1. amorphous indium-zinc oxide (1:1 In:Zn), O atom (neighbours Zn at 1.96 Å (which has 4 O), Zn at 2.02 Å (4 O), In at 2.24 Å (5 O), In at 2.26 Å (6 O)), defect-free, quenched sample 6, 1 eV broadening, energy scale calibrated to ZnO's measured peak: LAK with a full core hole on r2SCAN geometries (remark: such values missed their lab check; a learned potential made the glass) O K-edge absorption threshold (taken at a cross-section of 0.25 Mb) 531.92 eV, intensity-weighted mean energy of the O K-edge absorption (528–548 eV) 538.11 eV, O K-edge XAS peak position (1st of 2 peaks) 534.1 eV, energy of the 2nd of 2 peaks in the O K-edge XANES 536.1 eV
2. amorphous In-Zn oxide (In:Zn = 2:1), O atom (neighbours Zn at 1.98 Å (which has 4 O), Zn at 2.00 Å (4 O), Zn at 2.16 Å (4 O), In at 2.20 Å (5 O); 1.61 Å from the defect) at an O vacancy (charge +2; the missing O was bonded to 1 In and 3 Zn; nearest metals Zn at 1.8 Å, Zn at 2.0 Å, In at 2.7 Å, Zn at 2.7 Å and In at 3.3 Å), 1 eV broadening, energy scale calibrated to ZnO's measured peak: r2SCAN with a full core hole (remark: such values missed their lab check; a learned potential made the glass) O K-edge absorption threshold (taken at a cross-section of 0.25 Mb) 531.82 eV, intensity-weighted mean energy of the O K-edge absorption (528–548 eV) 538.09 eV, O K-edge XAS peak position (1st of 2 peaks) 534.1 eV, energy of the 2nd of 2 peaks in the O K-edge XANES 537.2 eV
3. amorphous In-Ga-Zn-O (In:Ga:Zn = 4:1:1), random O atom, defect-free: LAK with a full core hole on r2SCAN geometries (remark: such values missed their lab check; a learned potential made the glass) ⟨E_onset⟩ of the O K edge (mean of 56 sites, σ_abs = 0.25 Mb, broadening 1 eV, aligned to exp. ZnO peak) 531.77 eV, O K-edge XANES onset energy (minimum across 56 sites, 0.25 Mb cross-section criterion, 1 eV broadening, energy scale aligned with the measured ZnO peak) 530.85 eV, highest O K-edge XAS onset energy among 56 sites (at a cross section of 0.25 Mb, broadened by 1 eV, aligned to the experimental ZnO peak) 532.73 eV, O K-edge NEXAFS onset scatter (1σ, N = 56 sites) 0.44 eV, photon energy at which the O K-edge cross-section first reaches 0.25 Mb, averaged over the 9 sites bonded to 2 In and 1 Ga (1 eV broadening, calibrated to the measured ZnO peak) 531.86 eV
4. amorphous In-Ga-Zn oxide (In:Ga:Zn = 2:3:1), O atom (neighbours Ga at 1.85 Å (which has 4 O), Ga at 1.95 Å (5 O), Ga at 1.96 Å (4 O)), defect-free, quenched sample 3, 1 eV broadening, energy scale calibrated to ZnO's measured peak: r2SCAN with half a core hole (remark: such values missed their lab check; a learned potential made the glass) O K-edge absorption threshold (taken at a cross-section of 0.25 Mb) 532.39 eV, intensity-weighted mean energy of the O K-edge absorption (528–548 eV) 539.32 eV, O K-edge XAS peak position (1st of 4 peaks) 534.8 eV, energy of the 2nd of 4 peaks in the O K-edge XANES 538.4 eV, oxygen K-edge NEXAFS peak position (3rd peak out of 4) 541.7 eV, energy of the 4th of 4 peaks in the oxygen K-edge X-ray absorption spectrum 546.8 eV